Simulation summary

According to MACE-MPA-0 (machine-learned potential), MgCuZn$_2$O$_4$ (Cm, monoclinic) has a bulk modulus B$_0$ of 120 GPa.
At the MACE-MPA-0 (machine-learned potential) level, Cs$_2$TaNbO$_6$ (Pmm2, orthorhombic) shows a bulk modulus B$_0$ of 61 GPa.
At the GGA-PBE level, Co3TlN (Pm-3m) shows a bulk modulus B$_0$ of 186 GPa.
At the GGA-PBE level, In$_2$ScAlN$_4$ (Cm, monoclinic) shows a bulk modulus B$_0$ of 140 GPa.
At the MACE-MPA-0 (machine-learned potential) level, Pt$_2$GeSi (P2$_1$/m, monoclinic) shows a bulk modulus B$_0$ of 171 GPa.
At the MACE-MPA-0 (machine-learned potential) level, ScB$_3$O$_6$ (C2, monoclinic) shows a bulk modulus B$_0$ of 91 GPa.
At the GGA-PBE level, Cu (Fm-3m) shows a bulk modulus B$_0$ of 142 GPa. In experiments on Cu (Fm-3m), the bulk modulus is 137 GPa (fcc).
According to PET-OMat-S (machine-learned potential), ZrIr4In (F-43m) has a bulk modulus B$_0$ of 221 GPa.
According to r²SCAN, PdIn (Pm-3m) has a bulk modulus B$_0$ of 132 GPa.
According to MACE-MPA-0 (machine-learned potential), Ba$_4$Se$_3$S (Pm-3m, cubic) has a bulk modulus B$_0$ of 42 GPa.
According to GGA-PBE, Li$_2$TaNbO$_6$ (P4mm, tetragonal) has a bulk modulus B$_0$ of 118 GPa.
According to MACE-MPA-0 (machine-learned potential), CsYOS (Pmm2, orthorhombic) has a bulk modulus B$_0$ of 39 GPa.
According to GGA-PBE, Ni has a bulk modulus B$_0$ of 201 GPa. In experiments on it, the bulk modulus is 176 GPa (fcc, commercial purity).
According to MACE-MPA-0 (machine-learned potential), V2TaMoP4 (P-6m2) has a bulk modulus B$_0$ of 212 GPa.
At the EAM (force field) level, CuCo$_6$Ni$_5$ (P3m1, trigonal) shows a bulk modulus B$_0$ of 166 GPa.
At the MACE-MPA-0 (machine-learned potential) level, Fe$_3$TeO$_6$ (R3, rhombohedral) shows a bulk modulus B$_0$ of 86 GPa.
According to MACE-MPA-0 (machine-learned potential), Ga$_4$Al$_2$P$_5$Sb (Cm, monoclinic) has a bulk modulus B$_0$ of 79 GPa.
According to PBE+D3(BJ), ZrPCl (P3m1) has a bulk modulus B$_0$ of 32 GPa.
At the SevenNet-0 (machine-learned potential) level, Fe$_3$Co$_3$O$_8$ (R-3m, rhombohedral) shows a bulk modulus B$_0$ of 56 GPa.
According to PBE+D3, Al$_3$BSb$_2$As$_2$ (Pmm2, orthorhombic) has a bulk modulus B$_0$ of 67 GPa.
According to SevenNet-0 (machine-learned potential), MgBeO2 (P3m1) has a bulk modulus B$_0$ of 136 GPa.
According to GGA-PBEsol, rock-salt ZrN (Fm-3m, cubic) has a bulk modulus B$_0$ of 272 GPa. Experimentally, it has a bulk modulus of 248 GPa.
According to GGA-PBE, RbH (Fm-3m, cubic) (cell parameters taken from KH) has a bulk modulus B$_0$ of 22 GPa. In experiments on unstrained RbH (6-coordinated), the bulk modulus is 10 GPa.
According to MACE-MPA-0 (machine-learned potential), CdNiO$_2$ (R-3m, rhombohedral) has a bulk modulus B$_0$ of 176 GPa.
According to MACE-MPA-0 (machine-learned potential), RbF (F-43m) has a bulk modulus B$_0$ of 18 GPa. In experiments on RbF (NaCl structure, Fm-3m), the bulk modulus is 26.68 GPa (ultrasonic).
According to MACE-MPA-0 (machine-learned potential), PdNi$_3$SiGe$_3$ (Pm, monoclinic) has a bulk modulus B$_0$ of 129 GPa.
According to MACE-MPA-0 (machine-learned potential), MgTiCo6C2 (P4/mmm) has a bulk modulus B$_0$ of 193 GPa.
According to GFN1-xTB (tight binding), SnGe (P63mc) has a bulk modulus B$_0$ of 65 GPa.
According to PET-MAD-S 1.6 (machine-learned potential), Na$_8$Li$_3$InPb$_4$ (P-6m2, hexagonal) has a bulk modulus B$_0$ of 19 GPa.
According to PET-OMat-S (machine-learned potential), zinc-blende MgTe has a bulk modulus B$_0$ of 30 GPa.
According to GGA-PBE, Heusler MnNi$_2$Si has a bulk modulus B$_0$ of 181 GPa.
According to r²SCAN, rock-salt InAs has a bulk modulus B$_0$ of 73 GPa. In experiments on it, the bulk modulus is 40.6 GPa (rock-salt, high-pressure phase, extrapolated to zero pressure, EDXD).